Computed values

Neutral Mo on the W site (Mo_W) (site 1 of 2) in NbW₂MoSe₈ [Pmm2, #25] (24-atom host supercell) was studied in GFN1-xTB (tight binding), where its electronic DOS in a window of about ±0.4 eV centered on the Fermi energy equals 0.306 states/eV per atom.